DFT results

Crystal	Case	Functional	Remark	Frozen-fragment dissociation energy for loss of neutral SiHCl [eV]
surface obtained by adding 5.1 HCl units per nm² to clean Si(100) with p(2×2) dimer buckling	recoil ejection of SiHCl from the surface, entire SiHCl fragment knocked perpendicularly away from the surface, initially held by 2 Si–Si bonds with its Si atom 1.93 Å lower than the highest atom, lateral cell area 1.18 nm², 0 K	DFT-r2SCAN	this method missed its lab check on differences between elements' cohesive energies	4.34